Calculated properties

When an O vacancy with 2 N in place of 2 O beside it near the interface of amorphous Al2O3 on monolayer MoS2 (at a depth of 1.5 Å in amorphous Al2O3 from interface 1) is calculated with HSE06+D3(BJ) (remark: one site in one model; a metastable level; includes a wider rearrangement of the stack; its depth differs with its charge; this method missed its lab check), the thermodynamic charge transition level ε(+3/+2) relative to the valence band maximum of monolayer MoS2 is 0.88 eV.